{"formula": "Fe2CoNi", "sg": "P4/mmm", "case": "+1% uniaxial deformation along [001], cell otherwise fixed", "xc": "GGA-PBE", "DOS within ~0.2 eV of EF [states/eV per atom]": 1.147, "average Fermi velocity [10⁵ m/s]": 2.376, "spin polarization near the Fermi level [%]": -75.31, "max. atomic spin moment ms [μ_B]": 2.670}
{"formula": "Ta2W3VC6", "sg": "Cm", "xc": "PET-OMat-S (machine-learned potential)", "formation energy per atom [eV/atom]": -0.2}